{"formula": "second transition state in the aqueous cleavage of the Ge-Ge bond of Ge(OGeH3)(GeH3)2-GeH3 (a cluster model of germanium under its native oxide) by HF2⁻", "case": "3 further explicit waters, etchant at 1 mol/L, direct path with no adduct; at this point: H transfer", "xc": "ωB97M-V/SMD//B3LYP-D4", "intrinsic atomic orbital charge on the central Ge [e]": 0.95, "intrinsic atomic orbital charge on the leaving Ge [e]": -0.16}
{"formula": "second transition state of NH3-aided water attack on the SiGe model cluster GeH2(OH)-SiH3 in aqueous solution (Ge–Si cleavage pathway)", "case": "3 further explicit waters, etchant at 1 mol/L, direct path with no adduct; at this point: H transfer", "xc": "ωB97M-V/SMD//B3LYP-D4", "intrinsic atomic orbital charge on the central Ge [e]": 1.14, "intrinsic atomic orbital charge on the leaving Si [e]": -0.04}
{"formula": "third transition state in the aqueous oxidation of the Ge-Si bond of GeH(OH)2-SiH3 (a cluster model of SiGe) by H2O2 with HCl", "case": "3 further explicit waters, etchant at 1 mol/L, its parts already together, multistep oxidation; at this point: 3 H transfers", "xc": "ωB97M-V/SMD//B3LYP-D4", "intrinsic atomic orbital charge on the central Ge [e]": 0.51, "intrinsic atomic orbital charge on the leaving Si [e]": 1.02}